Within r²SCAN, AcTlK2O4 (space group P2/m, No. 10) is found to have an energy separation between the two highest valence bands of 0.01 eV.
Within r2SCAN+rVV10, SrSe (strontium selenide) (space group R3m, No. 160) is found to have an energy separation between the two highest valence bands of 0.18 eV.
InLaSe2 (space group Amm2, No. 38) was studied in r2SCAN+rVV10, where its energy separation between the two highest valence bands equals 2.14 eV.
Within r²SCAN, SnRbFrO3 (space group C2/c, No. 15) is found to have an energy separation between the two highest valence bands of 0.00 eV.
Within r²SCAN, BaTi2O5 (barium dititanate) (space group C2, No. 5) is found to have an energy separation between the two highest valence bands of 0.24 eV.
HoBi(AsO4)2 (space group I-4m2) was studied in r²SCAN, where its energy separation between the two highest valence bands equals 1.19 eV.
MgCaF4 (space group P4/nbm, No. 125) was studied in r²SCAN, where its energy separation between the two highest valence bands equals 0.00 eV.
Within r2SCAN+rVV10, ScNa2RbBr6 (space group R3, No. 146) is found to have an energy separation between the two highest valence bands of 0.00 eV.
Within r²SCAN, YSeF (yttrium fluoroselenide) (space group P4/nmm, No. 129) is found to have an energy separation between the two highest valence bands of 0.00 eV.
AcYRb2O4 (space group P2/m, No. 10) was studied in r²SCAN, where its energy separation between the two highest valence bands equals 0.17 eV.
Zn2CdK2O4 (space group C2/m, No. 12) was studied in r²SCAN, where its energy separation between the two highest valence bands equals 0.51 eV.
Within r²SCAN, NaGe3AsP2 (space group Pmc21) is found to have an energy separation between the two highest valence bands of 0.00 eV.